DFT results

| Formula | System | Functional | Remark | Share of the named motion in the band [%] |
|---|---|---|---|---|
| amorphous SiO2 with 4.1 OH per nm² | band of the Si-O stretch of OH bonded to Si (mixed with the motion of the slab's own bonds; the lower in wavenumber of 2 such; one mode per cell) at the reacting site before the step O-H* + Si2Cl6 → O-Si(SiCl3)Cl2* + HCl (SiCl3 = trichlorosilyl), 1.5 nm² cell | r²SCAN+rVV10 | one small patch, and a learned potential made the glass; less sure, as it couples to atoms that were held | 60 |